vdW-DF3-opt2 predicts that SrCa₂F₆ (strontium calcium fluoride) (P3̄1m, #162) has a bulk modulus of 54 GPa.

DFT (r2SCAN) gives SrPd₂Sn₂ intermetallic (I4/mmm, #139) a calculated band gap of 0.00 eV.

DFT (PBEsol) gives AcAlF₆ (actinium aluminum fluoride) (R3̄m, #166) (under 8 GPa pressure) a volume of 11.4 Å³ per atom.

mBEEF gives dihafnium sulfide (Hf₂S) (P6₃/mmc, #194) (+2.4% biaxial (101̄0) strain at constant perpendicular cell length) an energy relative to the unstrained cell of 21.46 meV/atom and a mean in-plane stress, positive in tension of 7.344 GPa.

DFT (r2SCAN) predicts that NbAl₂ intermetallic (Cmmm, #65) has a volume of 16.1 Å³ per atom.

DFT (r2SCAN) gives Cl1 K1 O4 (I4̄2m, #121) a lowest optical phonon at the zone centre (negative if imaginary) of 55.59 cm⁻¹.

DFT (r2SCAN) predicts that dimanganese phosphide (Mn₂P) (P4/nmm, #129) (at the lattice parameters of Mn₂As) has a net moment of 2.53 μB per atom.

DFT (PBEsol) gives Cs₂CaCdBr₆ (cesium calcium cadmium bromide) (Fm3̄m, #225) a shear modulus (Hill average) of 12.14 GPa, a Young's modulus (Hill average) of 31.46 GPa, an elastic constant C11 of 49.66 GPa, an elastic constant C12 of 13.62 GPa and an elastic constant C44 of 9.28 GPa.

hybrid DFT (HSE06) gives As1 Cs1 S2 (R3̄m, #166) a calculated band gap of 1.40 eV.

rVV10 predicts that AlS (P63/mmc) (at 6 GPa) (remark: without LO-TO splitting) has a top optical phonon of 517 cm⁻¹.

PET-OMat-S (machine-learned potential) gives ordered InP₀.₅Sb₀.₅ (Pmc2₁, #26) a bulk modulus of 45 GPa.

DFT (PBEsol) predicts that Cd₂Zr₃O₈ (cadmium zirconium oxide) (C2/m, #12) has an elastic Debye temperature of 347.0 K.

TM gives Lu2RuNi3 (R-3m) (-3.6% biaxial strain in the (10-10) plane, other dimensions held) a density of states within about 0.2 eV of the Fermi level of 0.859 states/eV per atom.

DFT (PBEsol) predicts that ordered Ba₀.₂₅Sr₀.₅Ca₀.₂₅S (Cmmm, #65) has a static permittivity of 12.4.

SevenNet-l3i5+D3(BJ) (machine-learned potential) predicts that F1 I2 K1 Sn1 (P2₁/m, #11) (-1.5% equibiaxial strain in (001)) (remark: doubtful: it relaxed to a cell whose proportions differ from the given one's by over 8%) has an energy relative to the unstrained cell of 0.881 meV/atom and a mean in-plane stress, positive in tension of -0.297 GPa.

hybrid DFT (HSE06) gives Cs3TaO2S2 (Imm2) (at 1.5 GPa) a calculated smallest direct gap of 4.374 eV.